Simulation summary

aqueous reaction between HF and Si(OH)3-H that breaks the Si–H bond, explicit solvation by 3 further H2O, 1 mol dm⁻³ etchant, by an associative mechanism
functional: ωB97M-V/SMD//B3LYP-D4
remark: this method missed its lab check
ΔGRC relative to isolated reactants (T = 25 °C): 16.8 kJ mol⁻¹
G_rel of the 1st TS (Si–F formation with 2-fold H transfer, 25 °C, separated reactants as reference): 50.6 kJ mol⁻¹
Gibbs free energy of the intermediate (adduct) relative to the separated reactants at 25 °C: 50.5 kJ mol⁻¹
G(TS2) − G(separated reactants) for the Si–H bond-breaking and H-transfer step at 25 °C: 72.1 kJ mol⁻¹
Gibbs energy ΔG of the post-reactive complex relative to the reactants at infinite separation (25 °C): -91.7 kJ mol⁻¹

cleavage of the Si(OH)F-Si backbond by HF2⁻ in water on an edge of the H-capped Si10 cage model of Si(100), explicit solvation by 3 further H2O, 1 mol dm⁻³ etchant, by an associative mechanism
functional: r2SCAN-D4/SMD//B3LYP-D4
remark: this method missed its lab check
ΔGRC relative to isolated reactants (T = 25 °C): 7.7 kJ mol⁻¹
relative Gibbs energy of TS1 (Si-F formation, 25 °C, separated reactants taken as zero): 26.7 kJ mol⁻¹
Gibbs energy change from the separated reactants to the first intermediate (adduct) at 25 °C: 5.6 kJ mol⁻¹
ΔG‡ of TS2 (Si–Si scission, 25 °C) measured from the separated reactants: 27.8 kJ mol⁻¹
ΔG(separated reactants → Int2) at 25 °C, with the bond cleaved and a new substituent on the central atom: 15.6 kJ mol⁻¹
relative Gibbs energy of the third transition state (hydrogen transfer, 25 °C, separated reactants = 0): 15.3 kJ mol⁻¹

the aqueous cleavage of the Ge-H bond of GeH(SiH3)F-H (a cluster model of SiGe) by HF2⁻, 3 further explicit waters, etchant at 1 mol/L, associative path
functional: LC-ωPBE-D3(BJ)/SMD//B3LYP-D4
remark: this method missed its lab check
ΔGRC relative to isolated reactants (T = 25 °C): 19.1 kJ mol⁻¹
Gibbs free energy of the intermediate (adduct) relative to the separated reactants at 25 °C: 18.5 kJ mol⁻¹
G(TS2) − G(separated reactants) for the Ge–H bond-breaking and H-transfer step at 25 °C: 126.5 kJ mol⁻¹
Gibbs energy ΔG of the post-reactive complex relative to the reactants at infinite separation (25 °C): 1.9 kJ mol⁻¹

solution-phase oxidation by HO2⁻ of the Si–Si linkage in Si(OH)3–SiH3 (a cluster mimicking silicon, with water as solvent), 4 additional explicit water molecules, 1 M etchant, stepwise oxidation
functional: PBE0-D3(BJ)/SMD//B3LYP-D4
remark: this method missed its lab check
ΔGRC relative to isolated reactants (T = 25 °C): -20.3 kJ mol⁻¹
relative Gibbs energy of TS1 (Si-O formation, 25 °C, separated reactants taken as zero): 26.8 kJ mol⁻¹
Gibbs free energy of the intermediate (adduct) relative to the separated reactants at 25 °C: 2.8 kJ mol⁻¹
second transition-state free energy at 25 °C for silicon–oxygen bond formation with hydrogen transfer and cleavage of the Si–Si and O–O bonds, referenced to infinitely separated reactants: 21.0 kJ mol⁻¹
Gibbs energy ΔG of the post-reactive complex relative to the reactants at infinite separation (25 °C): -545.5 kJ mol⁻¹

Ge–H bond oxidation by peracetic acid (PAA) in water for the Ge(SiH3)2(OH)-H cluster model of SiGe, oxidation in a single elementary step, 1 molar etchant, 3 more waters included explicitly
functional: r2SCAN-D4/SMD//B3LYP-D4
remark: this method missed its lab check
ΔGRC relative to isolated reactants (T = 25 °C): 20.1 kJ mol⁻¹
ΔG‡ vs separated reactants (Ge–O and H–O formation, Ge–H and O–O cleavage, transfer of 2 H, 25 °C): 60.5 kJ mol⁻¹
Gibbs energy ΔG of the post-reactive complex relative to the reactants at infinite separation (25 °C): -359.8 kJ mol⁻¹

the aqueous cleavage of the Ge-S bond of GeH2(OH)-SGeH3 (a cluster model of GeS2) by water, 3 further explicit waters, in pure water, associative path
functional: PBE0-D3(BJ)/SMD//B3LYP-D4
remark: this method missed its lab check
ΔGRC relative to isolated reactants (T = 25 °C): 11.9 kJ mol⁻¹
G_rel of the 1st TS (Ge–O formation with 3-fold H transfer, 25 °C, separated reactants as reference): 82.5 kJ mol⁻¹
Gibbs free energy of the intermediate (adduct) relative to the separated reactants at 25 °C: 83.8 kJ mol⁻¹
Gibbs energy ΔG of the post-reactive complex relative to the reactants at infinite separation (25 °C): 41.2 kJ mol⁻¹

Si–O scission in SiO2 by F⁻(aq) with NH4⁺(aq) (cluster model: Si(OH)2F-OSiH3), reactants plus 3 explicit H2O, preformed etchant complex conc. 1 M, associative mechanism
functional: r2SCAN-D4/SMD//B3LYP-D4
remark: this method missed its lab check
ΔGRC relative to isolated reactants (T = 25 °C): -0.5 kJ mol⁻¹
relative Gibbs energy of TS1 (Si-F formation, 25 °C, separated reactants taken as zero): 22.3 kJ mol⁻¹
Gibbs free energy of the intermediate (adduct) relative to the separated reactants at 25 °C: 0.5 kJ mol⁻¹
G(TS2) − G(separated reactants) for the Si–O bond-breaking step at 25 °C: 50.9 kJ mol⁻¹
Gibbs energy ΔG of the post-reactive complex relative to the reactants at infinite separation (25 °C): 11.2 kJ mol⁻¹

the aqueous cleavage of the In-As bond of InCl2(H2O)-AsH2 (a cluster model of InAs) by H3PO4, 3 further explicit waters, etchant at 1 mol/L, a path on which the metal first binds the new group
functional: r2SCAN-D4/SMD//B3LYP-D4
remark: this method missed its lab check; includes the metal's uptake of water; the metal may hold too few waters
ΔGRC relative to isolated reactants (T = 25 °C): 8.3 kJ mol⁻¹
relative Gibbs energy of TS1 (In-O formation, 25 °C, separated reactants taken as zero): 21.7 kJ mol⁻¹
relative free energy ΔG of IM1 at 25 °C (bond still intact, new ligand other than water at the metal centre, separated reactants taken as zero): -9.0 kJ mol⁻¹
ΔG‡(TS2, H transfer) measured from the separated reactants at 25 °C: 47.1 kJ mol⁻¹
free energy of intermediate 2, with the bond unbroken and a new non-aqua ligand on the metal centre, relative to the isolated reactants at 25 °C: 2.9 kJ mol⁻¹
G_rel of the 3rd TS (In-As bond-breaking step, T = 25 °C, zero at isolated reactants): 24.1 kJ mol⁻¹

the aqueous cleavage of the Si-N bond of Si(NH2)2(OH)-NHSiH3 (a cluster model of silicon nitride) by HF with H3O⁺, 3 further explicit waters, etchant at 1 mol/L, its parts already together, associative path
functional: ωB97M-V/SMD//B3LYP-D4
remark: this method missed its lab check
ΔGRC relative to isolated reactants (T = 25 °C): -23.1 kJ mol⁻¹
free energy of TS1 (Si–F formation with H transfer) relative to the isolated reactants at 25 °C: -14.6 kJ mol⁻¹
Gibbs energy change from the separated reactants to the first intermediate (adduct) at 25 °C: -53.3 kJ mol⁻¹
second-intermediate free energy referenced to the free reactants (adduct, 25 °C): -110.6 kJ mol⁻¹
Gibbs energy of the third activated complex (Si-O bond forming) minus the summed Gibbs energies of the individual reactants at 25 °C: -85.2 kJ mol⁻¹
Int3 adduct free energy vs. free reactants (25 °C): -98.1 kJ mol⁻¹

Si–H bond oxidation in Si(OH)2F-H by aqueous HO2⁻, 3 additional explicit water molecules, 1 M etchant, stepwise oxidation
functional: PBE0-D3(BJ)/SMD//B3LYP-D4
remark: this method missed its lab check
ΔGRC relative to isolated reactants (T = 25 °C): -28.5 kJ mol⁻¹
relative Gibbs energy of TS1 (Si-O formation, 25 °C, separated reactants taken as zero): 9.2 kJ mol⁻¹
Gibbs free energy of the intermediate (adduct) relative to the separated reactants at 25 °C: -22.9 kJ mol⁻¹
G(TS2) − G(separated reactants) at 25 °C (TS2: H–O formation, Si–H and O–O cleavage): 27.7 kJ mol⁻¹
Gibbs energy ΔG of the post-reactive complex relative to the reactants at infinite separation (25 °C): -464.5 kJ mol⁻¹

ethylenediamine-mediated hydrolysis of the Si–O linkage in the SiO2 model compound SiF3-OSi(OH)3 under aqueous conditions, explicit solvation by 3 further H2O, 1 mol dm⁻³ etchant, by an associative mechanism
functional: r2SCAN-D4/SMD//B3LYP-D4
remark: this method missed its lab check
ΔGRC relative to isolated reactants (T = 25 °C): -17.6 kJ mol⁻¹
relative Gibbs energy of TS1 (Si-O formation, 25 °C, separated reactants taken as zero): -3.9 kJ mol⁻¹
Gibbs energy change from the separated reactants to the first intermediate (adduct) at 25 °C: -22.3 kJ mol⁻¹
Gibbs free energy of TS2 (2 H transfers) relative to the separated reactants at 25 °C: -23.7 kJ mol⁻¹
second-intermediate free energy referenced to the free reactants (adduct, 25 °C): -71.0 kJ mol⁻¹
relative Gibbs energy of TS3 at 25 °C (Si-O bond formation and H transfer, separated reactants = 0): -28.5 kJ mol⁻¹

aqueous PO(OH)2-OSi(OH)3 + H2O reaction (P–O cleavage, cluster model of phosphosilicate glass), associative route in pure H₂O, 3 explicit waters in addition to the reactants
functional: LC-ωPBE-D3(BJ)/SMD//B3LYP-D4
remark: this method missed its lab check
ΔGRC relative to isolated reactants (T = 25 °C): -24.5 kJ mol⁻¹
free energy of TS1 (P–O formation with H transfer) relative to the isolated reactants at 25 °C: 110.4 kJ mol⁻¹
Gibbs energy change from the separated reactants to the first intermediate (adduct) at 25 °C: 105.9 kJ mol⁻¹
second-intermediate free energy referenced to the free reactants (adduct, 25 °C): 73.3 kJ mol⁻¹
Gibbs free energy of TS3 (P-O bond cleavage and H transfer) relative to the separated reactants at 25 °C: 107.4 kJ mol⁻¹
Gibbs energy ΔG of the post-reactive complex relative to the reactants at infinite separation (25 °C): -1.3 kJ mol⁻¹

reaction of OH⁻(aq) with the low-k SiOCH model cluster Si(OSiH3)3-CH3 that cleaves the Si–C bond, explicit solvation by 3 further H2O, 1 mol dm⁻³ etchant, by an associative mechanism
functional: r2SCAN-D4/SMD//B3LYP-D4
remark: this method missed its lab check
ΔGRC relative to isolated reactants (T = 25 °C): 36.6 kJ mol⁻¹
relative Gibbs energy of TS1 (Si-O formation, 25 °C, separated reactants taken as zero): 57.8 kJ mol⁻¹
Gibbs free energy of the intermediate (adduct) relative to the separated reactants at 25 °C: 23.6 kJ mol⁻¹
free energy of the second transition state (Si–C bond breaking and hydrogen transfer) relative to the isolated reactants at 25 °C: 130.5 kJ mol⁻¹
Gibbs energy ΔG of the post-reactive complex relative to the reactants at infinite separation (25 °C): -107.0 kJ mol⁻¹

aqueous cleavage of the B-N bond of B(NH2)(OH)-NHB(NH2)2 (a cluster model of boron nitride) by HF with H3O⁺, reactants plus 3 explicit H2O, preformed etchant complex conc. 1 M, associative mechanism
functional: ωB97M-V/SMD//B3LYP-D4
remark: this method missed its lab check
ΔGRC relative to isolated reactants (T = 25 °C): -19.8 kJ mol⁻¹
relative Gibbs energy of TS1 (B-F formation, 25 °C, separated reactants taken as zero): -17.4 kJ mol⁻¹
Gibbs energy change from the separated reactants to the first intermediate (adduct) at 25 °C: -74.2 kJ mol⁻¹
Gibbs free energy of TS2 (3 H transfers) relative to the separated reactants at 25 °C: -25.2 kJ mol⁻¹
second-intermediate free energy referenced to the free reactants (adduct, 25 °C): -86.6 kJ mol⁻¹
Gibbs energy ΔG of the post-reactive complex relative to the reactants at infinite separation (25 °C): -103.9 kJ mol⁻¹

the aqueous cleavage of the Si-O bond of Si(OH)2F-OSi(OH)3 (a cluster model of SiO2) by OH⁻, 3 further explicit waters, etchant at 1 mol/L, associative path
functional: ωB97M-V/SMD//B3LYP-D4
remark: this method missed its lab check
ΔGRC relative to isolated reactants (T = 25 °C): -36.3 kJ mol⁻¹
free energy of TS1 (Si–O formation with H transfer) relative to the isolated reactants at 25 °C: -6.8 kJ mol⁻¹
Gibbs free energy of the intermediate (adduct) relative to the separated reactants at 25 °C: -40.2 kJ mol⁻¹
G(TS2) − G(separated reactants) for the Si–O bond-breaking step at 25 °C: 0.9 kJ mol⁻¹
Gibbs energy ΔG of the post-reactive complex relative to the reactants at infinite separation (25 °C): -20.6 kJ mol⁻¹

aqueous GeH2(SiH3)-SiH3 + NH3 reaction (Ge–Si cleavage, SiGe cluster model), 1 M etchant, +3 explicit H2O, direct reaction, no adduct formed
functional: LC-ωPBE-D3(BJ)/SMD//B3LYP-D4
remark: this method missed its lab check
ΔGRC relative to isolated reactants (T = 25 °C): 26.4 kJ mol⁻¹
G_rel of the intermediate after bond scission and attachment of a new group to the center (25 °C, reference: separated reactants): 171.4 kJ mol⁻¹
Gibbs free energy of TS2 (2 H transfers) relative to the separated reactants at 25 °C: 180.2 kJ mol⁻¹
Gibbs energy ΔG of the post-reactive complex relative to the reactants at infinite separation (25 °C): 45.9 kJ mol⁻¹

water attack facilitated by H2SO4(aq) on the SiN_x model cluster Si(NH2)2(OH)-NHSiH3 with rupture of the Si–N bond, reactants plus 3 explicit H2O, preformed etchant complex conc. 1 M, associative mechanism
functional: LC-ωPBE-D3(BJ)/SMD//B3LYP-D4
remark: this method missed its lab check
ΔGRC relative to isolated reactants (T = 25 °C): -31.1 kJ mol⁻¹
relative Gibbs energy of TS1 (Si-O formation, 25 °C, separated reactants taken as zero): -24.2 kJ mol⁻¹
Gibbs energy change from the separated reactants to the first intermediate (adduct) at 25 °C: -60.0 kJ mol⁻¹
second-intermediate free energy referenced to the free reactants (adduct, 25 °C): -86.5 kJ mol⁻¹
relative Gibbs energy of the third transition state (hydrogen transfer, 25 °C, separated reactants = 0): -66.5 kJ mol⁻¹
Int3 adduct free energy vs. free reactants (25 °C): -77.2 kJ mol⁻¹

aqueous cleavage of the Al-O bond of [Al(OH)3-OSi(OH)3]⁻ (a cluster model of a silicate of Al) by H2O2 (keeping its O-O bond), 3 added explicit waters, c(etchant) = 1 mol/L, via initial addition of the new group to the metal
functional: ωB97M-V/C-PCM//B3LYP-D4
remark: this method missed its lab check; includes the metal's uptake of water; the metal may hold too few waters; forms with a further bridge, which can be much lower, were left out
ΔGRC relative to isolated reactants (T = 25 °C): -12.0 kJ mol⁻¹
G_rel of the 1st TS (Al–O formation with 3-fold H transfer, 25 °C, separated reactants as reference): 74.7 kJ mol⁻¹
relative free energy ΔG of IM1 at 25 °C (bond still intact, new ligand other than water at the metal centre, separated reactants taken as zero): -3.5 kJ mol⁻¹
Gibbs free energy of TS2 (2 H transfers) relative to the separated reactants at 25 °C: 61.9 kJ mol⁻¹
free energy of intermediate 2, with the bond unbroken and a new non-aqua ligand on the metal centre, relative to the isolated reactants at 25 °C: 42.3 kJ mol⁻¹
Gibbs energy ΔG of the post-reactive complex relative to the reactants at infinite separation (25 °C): 19.3 kJ mol⁻¹

Ge–O hydrolysis (cluster: Ge(OH)F2-OGe(OH)3, model for: GeO2, reagent and solvent: water), associative route in pure H₂O, 3 explicit waters in addition to the reactants
functional: ωB97M-V/SMD//B3LYP-D4
remark: this method missed its lab check
ΔGRC relative to isolated reactants (T = 25 °C): 6.4 kJ mol⁻¹
relative Gibbs energy of TS1 (Ge-O formation, 25 °C, separated reactants taken as zero): 11.4 kJ mol⁻¹
Gibbs energy change from the separated reactants to the first intermediate (adduct) at 25 °C: -7.4 kJ mol⁻¹
ΔG‡(TS2) with respect to the separated reactants for Ge–O bond formation at 25 °C: -1.5 kJ mol⁻¹
second-intermediate free energy referenced to the free reactants (adduct, 25 °C): -13.5 kJ mol⁻¹
Int3 adduct free energy vs. free reactants (25 °C): 7.5 kJ mol⁻¹

SiON wet-etch step in which H3PO4 cleaves the Si-O bond of the model cluster Si(NHSiH3)2(OH)-OSiH3 in water, explicit solvation by 3 further H2O, 1 mol dm⁻³ etchant, by an associative mechanism
functional: LC-ωPBE-D3(BJ)/SMD//B3LYP-D4
remark: this method missed its lab check
ΔGRC relative to isolated reactants (T = 25 °C): 18.0 kJ mol⁻¹
relative Gibbs energy of TS1 (Si-O formation, 25 °C, separated reactants taken as zero): 46.4 kJ mol⁻¹
Gibbs energy change from the separated reactants to the first intermediate (adduct) at 25 °C: 6.0 kJ mol⁻¹
ΔG‡(TS2, H transfer) measured from the separated reactants at 25 °C: 16.5 kJ mol⁻¹
second-intermediate free energy referenced to the free reactants (adduct, 25 °C): -4.4 kJ mol⁻¹
Gibbs energy of the third activated complex (Si-O bond forming) minus the summed Gibbs energies of the individual reactants at 25 °C: 39.0 kJ mol⁻¹

Si(GeH3)(OH)2–GeH3 + H2O (aqueous Si–Ge cleavage assisted by H3PO4, SiGe cluster model), explicit solvation by 3 further H2O, 1 mol dm⁻³ etchant, by an associative mechanism
functional: ωB97M-V/C-PCM//B3LYP-D4
remark: this method missed its lab check
ΔGRC relative to isolated reactants (T = 25 °C): 17.3 kJ mol⁻¹
relative Gibbs energy of TS1 (Si-O formation, 25 °C, separated reactants taken as zero): 80.5 kJ mol⁻¹
Gibbs energy change from the separated reactants to the first intermediate (adduct) at 25 °C: 79.3 kJ mol⁻¹
Gibbs free energy of TS2 (Si–Ge bond cleavage with H transfer) relative to the separated reactants at 25 °C: 81.9 kJ mol⁻¹
ΔG(separated reactants → Int2) at 25 °C, with the bond cleaved and a new substituent on the central atom: 65.5 kJ mol⁻¹
G_rel of the 3rd TS (2 H transfers, T = 25 °C, separated reactants as reference): 74.5 kJ mol⁻¹

aqueous SiH2(GeH3)-GeH3 + HF reaction (Si–Ge cleavage, SiGe cluster model), explicit solvation by 3 further H2O, 1 mol dm⁻³ etchant, by an associative mechanism
functional: DLPNO-CCSD(T)/CBS//B3LYP-D4 plus ωB97M-V/SMD solvation
remark: this method missed its lab check
ΔGRC relative to isolated reactants (T = 25 °C): 31.2 kJ mol⁻¹
Gibbs energy change from the separated reactants to the first intermediate (adduct) at 25 °C: 90.6 kJ mol⁻¹
G(TS2) − G(separated reactants) for the Si–Ge bond-breaking step at 25 °C: 104.1 kJ mol⁻¹
ΔG(separated reactants → Int2) at 25 °C, with the bond cleaved and a new substituent on the central atom: 98.1 kJ mol⁻¹
Gibbs energy ΔG of the post-reactive complex relative to the reactants at infinite separation (25 °C): -29.7 kJ mol⁻¹

wet-etch step in which aqueous H2PO4⁻ breaks the Si-O bond of the SiO2 cluster model Si(OSiH3)3-OH, explicit solvation by 3 further H2O, 1 mol dm⁻³ etchant, by an associative mechanism
functional: LC-ωPBE-D3(BJ)/SMD//B3LYP-D4
remark: this method missed its lab check
ΔGRC relative to isolated reactants (T = 25 °C): 12.1 kJ mol⁻¹
relative Gibbs energy of TS1 (Si-O formation, 25 °C, separated reactants taken as zero): 46.1 kJ mol⁻¹
Gibbs free energy of the intermediate (adduct) relative to the separated reactants at 25 °C: 34.1 kJ mol⁻¹
Gibbs free energy of TS2 (Si–O bond cleavage with H transfer) relative to the separated reactants at 25 °C: 46.7 kJ mol⁻¹
Gibbs energy ΔG of the post-reactive complex relative to the reactants at infinite separation (25 °C): 8.0 kJ mol⁻¹

aqueous SiF3-OSi(OH)3 + H3PO4 reaction (Si–O cleavage, SiO2 cluster model), explicit solvation by 3 further H2O, 1 mol dm⁻³ etchant, by an associative mechanism
functional: LC-ωPBE-D3(BJ)/SMD//B3LYP-D4
remark: this method missed its lab check
ΔGRC relative to isolated reactants (T = 25 °C): 19.9 kJ mol⁻¹
free energy of TS1 (Si–O formation with H transfer) relative to the isolated reactants at 25 °C: 20.2 kJ mol⁻¹
Gibbs energy change from the separated reactants to the first intermediate (adduct) at 25 °C: 4.4 kJ mol⁻¹
ΔG‡(TS2) with respect to the separated reactants for Si–O bond formation at 25 °C: 30.7 kJ mol⁻¹
second-intermediate free energy referenced to the free reactants (adduct, 25 °C): 13.7 kJ mol⁻¹
Int3 adduct free energy vs. free reactants (25 °C): 15.6 kJ mol⁻¹